Within DFT (PBEsol), a neutral In-on-Ga antisite (next to 1 As and 3 Sb) in In2Ga2AsSb3 (P1) (32-atom cell) is found to have a computed electronic gap between occupied and empty levels of 0.017 eV.

A neutral Va_La center (7-fold site) in monoclinic Ti2La2SiO9 (C2/m, no. 12) (28-atom cell) was studied in hybrid DFT (HSE06), where its computed electronic gap between occupied and empty levels equals 0.000 eV, its total spin moment per cell equals 3 μB and its maximum local spin moment equals 0.691 μB.